DFT results

compound	space group	system	method	remark	result
Cs₆Ag₃AuI₂	I4mm	-	HSE06 hybrid DFT	doubtful: it includes the strain energy of another functional's geometry	ΔE_mix vs. P4/mmm Cs₃Au₂I and P4/mmm Cs₃Ag₂I 1.825 meV/atom
GeSb₂Te₄	R3m	(0001) plane strained biaxially by +1%	rev-vdW-DF2	-	mean atomic volume 32 Å³ per atom
V₂Pd₈NiRu	C2/m	+0.8% [010] uniaxial strain	DFT (PBEsol)	-	mean density of states in a window of roughly ±0.4 eV centred on EF 1.083 states/eV per atom; strain energy Es 0.574 meV/atom; tension-positive uniaxial stress 1.663 GPa
Cu2MgGeS2Te2	Fmm2	on the lattice of Cu2CdGeS2Te2	HISS	-	computed Eg 1.5 eV
Ti2Pt	I4/mmm	-	EAM (force field)	-	elastic stiffness coefficient c44 83.27 GPa; Poisson's ratio (Voigt–Reuss–Hill average) 0.408; aggregate compressional wave velocity VP 4.431 km/s; transverse elastic wave velocity in the polycrystal 1.750 km/s; θD^el 229.9 K
ScBiS2	C2/c	-	DFT (PBEsol)	-	lattice parameter a 16.84 Å; cell parameter along the b axis 3.636 Å; c-axis lattice parameter 6.294 Å; ρ_calc 5.525 g/cm3; average distance from each atom to its closest neighbor 2.588 Å; β (conventional cell) 97.12 degrees
Bi₂O₂Se	I4/mmm	-	r2SCAN meta-GGA	without LO-TO splitting	ω_max(Γ) 434 cm-1
InAl₂NP₂	Imm2	at a pressure of 4 GPa	HSE06 hybrid DFT	-	computed minimum vertical band gap 1.929 eV
Ti₂Pt₂GeSi	R3m	-	r2SCAN meta-GGA	-	direction-averaged hole mass mh (harmonic mean) 0.671 m_0
VIr₃	Pm-3m	-1.5% [001] uniaxial strain	MGGAC	-	mean density of states in a window of roughly ±0.2 eV centred on EF 0.448 states/eV per atom; mean magnitude of the group velocity on the Fermi surface 5.419 10⁵ m/s
Sc₃N₂	P-3m1	-	r2SCAN+SOC	-	mean density of states in a window of roughly ±0.2 eV centred on EF 0.321 states/eV per atom
PtNi₅	P-6m2	fixed CoNi₅ cell	WC	-	net spin moment 0.6 μ_B/atom
CaCuP	P6₃/mmc	-	SevenNet-l3i5 (machine-learned potential)	-	E_f -0.9 eV per atom
LiSrN	P42/mmc	-	DFT (PBEsol)	-	E_f -0.6 eV per atom
Hf₂PtS₆	P-3m1	+1% [11-20] uniaxial strain	rVV10	-	mean atomic volume 22 Å³ per atom
Sc2Pd3Sn2	R3m	-	r2SCAN meta-GGA	-	ρ_calc 7.995 g/cm3; average distance from each atom to its closest neighbor 2.755 Å; lattice parameter a 4.567 Å; c-axis lattice parameter 22.30 Å; mean first-shell distance ⟨R⟩ for the Sc site 3.019 Å